First-principles data

Task: estimate the HSE06 on r2SCAN+rVV10 geometries result for HfO2 (polar orthorhombic Pca2₁) doped with Lu on 6.25% of the cation sublattice and charge-balanced by vacancies on 1.56% of O sites (stress-free, one quasi-random Hf30Lu2O63 cell, uniform polarization reversal through the tetragonal structure) (remark: not checked against measurements; the tetragonal structure is distorted).
Answer: ΔE_sw (switching barrier) 60.7 meV per formula unit

Task: estimate the HSE06 on r2SCAN+rVV10 geometries result for wurtzite AlN with 16.7% Er on the cation sublattice (stress-free, one quasi-random Al40Er8N48 cell, lowest unconstrained path found for polarization reversal in 48 formula units) (remark: not checked against measurements).
Answer: ΔE_sw (switching barrier) 61.3 meV per formula unit

Task: estimate the HSE06 on r2SCAN+rVV10 geometries result for wurtzite GaN with 33.3% Y on the cation sublattice ((0001) film at +1% biaxial strain, one quasi-random Ga32Y16N48 cell, lowest unconstrained path found for polarization reversal in 48 formula units) (remark: not checked against measurements).
Answer: ΔE_sw (switching barrier) 48.4 meV per formula unit

Task: estimate the HSE06 on r2SCAN+rVV10 geometries result for HfO2 (polar orthorhombic Pca2₁) doped with Sr on 6.25% of the cation sublattice and charge-balanced by vacancies on 3.12% of O sites (stress-free, one quasi-random Hf30Sr2O62 cell, uniform polarization reversal with oxygen crossing the cation planes, through Pbcm) (remark: not checked against measurements).
Answer: ΔE_sw (switching barrier) 165.3 meV per formula unit

Q: What does DFT-LDA give for polar orthorhombic (Pca21) Hf0.5Zr0.5O2 with Ce on 6.25% of the cation sites ((001) film at 0% biaxial strain, one quasi-random Hf15Zr15Ce2O64 cell, uniform polarization reversal with oxygen crossing the cation planes, through Pbcm) (remark: not checked against measurements)?
A: The ΔE_sw (switching barrier) is 148.3 meV per formula unit, the energy of the polarization-reversed state with respect to the starting state, for a fixed dopant arrangement is 0.0 meV per formula unit and the spontaneous polarisation along c, taken as half the switched charge is 68.8 μC cm⁻².

Q: What does DFT-LDA give for polar orthorhombic (Pca21) Hf0.5Zr0.5O2 with B on 12.5% of the cation sites and compensating vacancies on 3.12% of the O sites (stress-free, one quasi-random Hf14Zr14B4O62 cell, uniform polarization reversal with oxygen crossing the cation planes, through Pbcm) (remark: not checked against measurements)?
A: The ΔE_sw (switching barrier) is 228.7 meV per formula unit, the energy of the polarization-reversed state with respect to the starting state, for a fixed dopant arrangement is -5.3 meV per formula unit and the spontaneous polarisation along c, taken as half the switched charge is 79.7 μC cm⁻².

Task: estimate the r2SCAN meta-GGA result for Ce-alloyed polar Pca2₁ Hf0.5Zr0.5O2 with Ce on 25% of cation sites (stress-free, one quasi-random Hf12Zr12Ce8O64 cell, uniform polarization reversal with oxygen crossing the cation planes, through Pbcm) (remark: not checked against measurements).
Answer: ΔE_sw (switching barrier) 150.2 meV per formula unit, energy of the polarization-reversed state with respect to the starting state, for a fixed dopant arrangement 1.8 meV per formula unit and spontaneous polarisation along c, taken as half the switched charge 77.2 μC cm⁻²

Task: estimate the DFT-LDA result for Nb,N-codoped polar orthorhombic ZrO2 (Pca2₁) with Nb on 3.12% of cation sites and N on 1.56% of anion sites (stress-free, one quasi-random Zr31NbO63N cell, uniform polarization reversal with oxygen crossing the cation planes, through Pbcm) (remark: not checked against measurements).
Answer: ΔE_sw (switching barrier) 128.6 meV per formula unit, energy of the polarization-reversed state with respect to the starting state, for a fixed dopant arrangement 3.3 meV per formula unit and spontaneous polarisation along c, taken as half the switched charge 65.9 μC cm⁻²